Cu on the Si site ($\mathrm{Cu_{Si}}$) in zinc-blende SiC (neutral defect with 3 unpaired electrons) was studied in HSE06 (partly with r2SCAN force constants) + T-matrix and Boltzmann transport (remark: the same calculation in r2SCAN missed its lab check; leaves out scattering by the defect's spin or reorientation; may not be converged in the phonon mesh; from a small supercell, whose images affect the defect strongly), where its defect concentration at which κ$_{latt}$(300 K) is 10% below its defect-free value equals 2.8e+18 per cm³ and its defect concentration at which κ$_{latt}$(300 K) is 50% below its defect-free value equals 6.8e+19 per cm³.